DFT results

Calculations on self-trapped holes (a peroxide at charge +2) in amorphous InGaZnO4 with HSE06 (relaxed in HSE06) (remark: a learned potential made the glass; not checked against measurements, and a related check on crystals missed) yield a standard deviation over sites at the top of the valence band of the transition level (+2/0) of 0.17 eV, a standard deviation over sites at the top of the valence band of the transition level (+2/+1) of 0.21 eV, a standard deviation over sites at the top of the valence band of the transition level (+1/0) of 0.20 eV, a standard deviation over sites at the top of the valence band of the transition level above valence band (+2/0) of 0.16 eV, a standard deviation over sites at the top of the valence band of the transition level above valence band (+2/+1) of 0.23 eV and a standard deviation over sites at the top of the valence band of the transition level above valence band (+1/0) of 0.16 eV.